Simulation summary

Calculations on rhombohedral Zr3N2 (space group R-3c) with DFT (r2SCAN) yield a G of 122 GPa and a Young's modulus (Y) of 306 GPa.
With DFT (r2SCAN), we obtain for orthorhombic GaBaF5 (space group P212121) a G of 26 GPa and a Young's modulus (Y) of 66 GPa.